Simulation summary

1. Hf [No. 194], N interstitial at the (0001) I2 stacking fault: r²SCAN distance between nitrogen and its closest atom at the energetically most favorable site in the fault 2.211 Å, d$_{NN}$(N) far from the fault 2.223 Å, relaxation volume at a bulk-like site far from the fault plane 3.6 Å3
2. SiC [No. 216], N substituting for C at the C core of a 90° Shockley partial, Burgers vector 1/6⟨112⟩, line along ⟨110⟩, glide plane (111), core structure: glide set, with the double-period reconstruction, one defect per 12.3 Å of line: r²SCAN distance between N and its closest neighboring atom at the core, charge +1 1.82 Å, Löwdin charge on N at the dislocation core in charge state +1 -0.88 e, lowest-energy site to core center distance (q = +1) 3.1 Å, excess Voronoi cell volume in the defect-free core at its preferred segregation site (charge state +1) -8.1 %